r²SCAN gives eta-Ni<sub>3</sub>Ti an energy of formation of -0.5 eV per atom. Experimentally, it has a formation enthalpy of -140.16 kJ/mol (298 K).
r²SCAN gives Al<sub>18</sub>Co<sub>8</sub>Mn<sub>9</sub>Ge in C2/m, No. 12 an energy of formation of -0.3 eV per atom.
r²SCAN gives Fe<sub>7</sub>Ta<sub>6</sub> μ phase an energy of formation of -0.1 eV per atom.
r²SCAN predicts that Ti5Ir in C2/m has an energy of formation of -0.4 eV per atom.
HSE06 predicts that GaCdBO<sub>4</sub> in Pnma, No. 62 has an energy of formation of -1.9 eV per atom.
r²SCAN gives Nb10Ge6B in P-31m an energy of formation of -0.6 eV per atom.
r2SCAN+rVV10 gives HfBeTe in Cmcm, No. 63 an energy of formation of -0.7 eV per atom.
r²SCAN gives Fe<sub>2</sub>Mn in Cmcm, No. 63 an energy of formation of 0.1 eV per atom.
r²SCAN predicts that LuY2O2Se2Br in I4mm has an energy of formation of -2.9 eV per atom.
r²SCAN gives hexagonal Pt<sub>3</sub>U an energy of formation of -0.9 eV per atom.
r²SCAN gives Hf3V2Ga6 in Pmmn an energy of formation of -0.5 eV per atom.
r²SCAN predicts that Lu2NiAg in P4/mmm has an energy of formation of -0.4 eV per atom.
r2SCAN+rVV10 predicts that MgLiSb in P6<sub>3</sub>mc, No. 186 has an energy of formation of -0.6 eV per atom.
r²SCAN predicts that Zr<sub>2</sub>Mg<sub>3</sub>O<sub>7</sub> in I4/mmm, No. 139 has an energy of formation of -2.7 eV per atom.
r2SCANh gives ordered MgSn<sub>0.5</sub>Ge<sub>0.5</sub>S<sub>3</sub>O<sub>12</sub> in R3, No. 146 an energy of formation of -1.7 eV per atom.
r²SCAN gives Ni2Ir13 in P-1 an energy of formation of 0.0 eV per atom.
r²SCAN gives Bi3Nb12WO36 in P1 an energy of formation of -2.6 eV per atom.
r²SCAN predicts that La4CoSi5O18 in Pm has an energy of formation of -3.1 eV per atom.
r²SCAN predicts that NiSr<sub>2</sub> in Pnma, No. 62 has an energy of formation of 0.0 eV per atom.
r2SCAN+rVV10 gives BiSb<sub>3</sub>Te<sub>3</sub>S<sub>3</sub> in Cm, No. 8 an energy of formation of -0.2 eV per atom.
r²SCAN gives Mn6Ga2N in Fm-3m an energy of formation of -0.3 eV per atom.
r²SCAN gives orthorhombic Ni<sub>2</sub>BaP<sub>4</sub> an energy of formation of -0.8 eV per atom.
HSE06 gives pyrochlore gadolinium stannate an energy of formation of -2.6 eV per atom.
r2SCANh gives cubic perovskite strontium germanate an energy of formation of -2.4 eV per atom.
r²SCAN predicts that ordered Hg<sub>0.2</sub>Cd<sub>0.8</sub>S in P6<sub>3</sub>mc, No. 186 (no spin) has an energy of formation of -0.7 eV per atom.
r²SCAN predicts that Al<sub>3</sub>Th<sub>2</sub>Si<sub>4</sub> in Cmce, No. 64 has an energy of formation of -0.4 eV per atom.
r²SCAN predicts that Cu<sub>3</sub>BaSb<sub>2</sub> in P-1, No. 2 (no spin) has an energy of formation of -0.4 eV per atom.
vdW-DF3-opt2 predicts that hexagonal gallium(II) sulfide has an energy of formation of -0.7 eV per atom. Experiment gives GaS (P63/mmc) a formation enthalpy of -46.4 kcal/mol (298 K, combustion calorimetry).
r2SCAN+U gives W<sub>12</sub>In<sub>11</sub>BiO<sub>48</sub> in Cmmm, No. 65 an energy of formation of -2.0 eV per atom.
r2SCAN+rVV10 predicts that BaMg5Sb4 in P-3m1 has an energy of formation of -0.7 eV per atom.
r²SCAN predicts that YScO2(O2) in Cm has an energy of formation of -3.2 eV per atom.
r²SCAN gives V3Ni in Pm-3n an energy of formation of -0.2 eV per atom.